At the r2SCAN+rVV10 level, wz-ZnO with a cation-site Mg concentration of 50% ((0001) film, +1% biaxial strain, Zn24Mg24O48 SQS cell, homogeneous polarization switching via the h-BN-like structure) shows a ferroelectric polarization Ps along c, half of the total reversal 2P_s of 75.7 μC/cm2, a mean anion displacement relative to the cations of 1.100 Å and a path-averaged effective charge of an anion of -2.03 e.

At the DFT (PBEsol) level, wz-AlN with a cation-site Ga concentration of 83.3% (fully relaxed, one Ga40Al8N48 SQS, uniform switching through the layered hexagonal (P6_3/mmc) structure) shows a ferroelectric polarization Ps along c, half of the total reversal 2P_s of 134.3 μC/cm2.

According to r2SCAN meta-GGA, wz-ZnO with a cation-site Mg concentration of 16.7% ((0001) film, -1% biaxial strain, Zn40Mg8O48 SQS cell, homogeneous polarization switching via the h-BN-like structure) has a ferroelectric polarization Ps along c, half of the total reversal 2P_s of 88.0 μC/cm2.

According to DFT (PBEsol), wurtzite AlN with Sc on 16.7% of the cation sites ((0001) film at -2% biaxial strain, one quasi-random Al40Sc8N48 cell, uniform polarization reversal through the layered hexagonal structure) has a ferroelectric polarization Ps along c, half of the total reversal 2P_s of 133.7 μC/cm2.